[PBEsol] Zr6AlGa2N3 (space group C2/m): cell volume per atom = 15.8 Å³/atom
[HSE06] In2Al3As2Sb3 (space group R3m), -3% biaxial strain in the (0001) plane: lattice parameter a = 4.216 Å, c lattice constant = 54.02 Å, calculated density = 4.947 g/cm³, average distance from each atom to its closest neighbor = 2.582 Å, shortest In nearest-neighbour distance = 2.609 Å, maximum distance from In to its first-shell neighbors = 2.821 Å
[PBEsol] intermetallic Mg₂Co₃Ga (space group #166), -2% biaxial strain in the (0001) plane: magnetic moment per atom = 0.61 Bohr magnetons per atom
[r²SCAN] HfAuCu4 (space group F-43m): lattice parameter a = 6.889 Å, calculated density = 12.79 g/cm³, average distance from each atom to its closest neighbor = 2.573 Å, shortest Hf nearest-neighbour distance = 2.856 Å, maximum distance from Hf to its first-shell neighbors = 2.983 Å
[SevenNet-0 (machine-learned potential)] intermetallic Au₃Ag₂ (space group #71): cell volume per atom = 18.1 Å³/atom
[r²SCAN] MgZnSi₂P₄ (space group #82): lowest zone-centre optic mode frequency (negative when imaginary) = 113.9 cm⁻¹, average lattice thermal conductivity at 300 K = 19.25 W m⁻¹ K⁻¹, in-plane (⊥ c) lattice thermal conductivity at 300 K = 19.04 W m⁻¹ K⁻¹, c-axis phonon thermal conductivity κph at T = 300 K = 19.67 W m⁻¹ K⁻¹, isotropic average of the lattice thermal conductivity tensor at 300 K in the absence of isotopic disorder = 19.85 W m⁻¹ K⁻¹
[r2SCAN+D3(BJ)] hafnium platinum selenide Hf₂PtSe₆ (space group #164): cell volume per atom = 24.0 Å³/atom
[rMS-RPBEl] AgAlSeS (space group I212121): formation energy referenced to the I4̄2d phases of AgAlSe₂ and AgAlS₂ = 5.595 meV per atom